HSE06 gives AuSrBa₂ (space group P4/mmm, no. 123) a lowest zone-centre optic mode frequency (negative when imaginary) of 42.33 cm⁻¹.
HSE06 predicts that In4Sn2TeS (space group I-4) has a formation enthalpy of -0.2 eV/atom.
r²SCAN predicts that TiWGeSi₃ (space group P4/mmm, no. 123) has a density ρ of 7.624 g cm⁻³, a nearest-neighbor distance averaged over all atoms of 2.636 Å, a unit-cell parameter a of 3.219 Å, a c-axis length of 16.33 Å and a ⟨dNN⟩ (Ti site, 10-fold coordination) of 2.700 Å.
PBEsol predicts that In4NPAs2 (space group P-42m) has a DOS within ~0.2 eV of EF of 0.106 states/eV per atom, a modulus of rigidity (Hill average) of 27.55 GPa, a Hill-averaged Young's modulus of 73.16 GPa, a second-order elastic constant C11 of 96.86 GPa, a second-order elastic constant C12 of 57.89 GPa and a second-order elastic constant C13 of 57.51 GPa.
HSE06 predicts that Sn₄S₂SeTe (space group Cm, no. 8) has a theoretical bandgap energy of 0.0 eV.
CHGNet 0.3.0 (machine-learned potential) predicts that Cu2In (space group C2/c) (-1.2% biaxial strain in the (010) plane) has a cell volume per atom of 15 A^3/atom.
HSE06 gives InCr₂B₂ (space group Cmmm, no. 65) a DOS within ~0.2 eV of EF of 0.497 states/eV per atom, a modulus of rigidity (Hill average) of 90.20 GPa, a Hill-averaged Young's modulus of 236.6 GPa, a Poisson's ratio νH in the Hill approximation of 0.312, an aggregate compressional wave velocity VP of 6.588 km/s and a vt (polycrystal) of 3.446 km/s.
HSE06 gives AlGa₃Sb₄ (space group P4̄3m, no. 215) (under 4 GPa) a theoretical Eg (direct) of 1.362 eV.
PBEsol predicts that TiSi₂C₃ (space group Pmm2, no. 25) (remark: doubtful) has a mean clamped-ion dielectric constant of 11.05, a κl,avg (300 K) of 81.36 W/m-K, a directionally averaged lattice thermal conductivity at 300 K without isotope scattering of 88.94 W/m-K and a zero-frequency electronic refractive index (directional average) of 3.325.
HSE06 gives ZnTiF6 (space group Fm-3m) a theoretical Eg (direct) of 6.866 eV, a modulus of rigidity (Hill average) of 35.21 GPa, a Hill-averaged Young's modulus of 93.51 GPa, a second-order elastic constant C11 of 187.3 GPa, a second-order elastic constant C12 of 42.37 GPa and a second-order elastic constant C44 of 20.72 GPa.
r²SCAN gives Ga3Al3Sb4As2 (space group P3m1) an orientationally averaged effective hole mass (harmonic average) of 0.146 m0.
MS1 predicts that Ca₂GeS₃ (space group P3̄m1, no. 164) has an orientationally averaged effective hole mass (harmonic average) of 0.770 m0.
optB86b-vdW gives Cr₇Ge (space group Pm3̄, no. 200) a cell volume per atom of 12 A^3/atom.
AM05 predicts that Zn₃Au₂CuLa₃Mg₃ (space group Imm2, no. 44) (remark: doubtful: it includes the strain energy of another functional's geometry) has an energy of mixing ΔE_mix (reference states: MgLaCuZn and MgLaAuZn, both in space group F4̄3m) of 0.877 meV/atom.
MACE-MPA-0 (machine-learned potential) predicts that Sr₂Ca₂SbBiO (space group I4mm, no. 107) has a cell volume per atom of 29 A^3/atom.
PBEsol predicts that ZnHg₃Se₂Te₂ (space group R3m, no. 160) (remark: without LO-TO splitting) has a highest phonon wavenumber at q = 0 (without LO–TO splitting) of 181 cm⁻¹.